DFT results

tetragonal Ag$_5$Cu$_2$ (I4/mmm) by r²SCAN -> copper electric field gradient (V$_{zz}$) 0.21 ×10²¹ V/m², Cu-site field-gradient asymmetry parameter 0.00, modulus of the copper nuclear quadrupole coupling e²Qq/h 1.09 MHz, Cu NQR frequency ν$_{NQR}$ (highest line) 0.545 MHz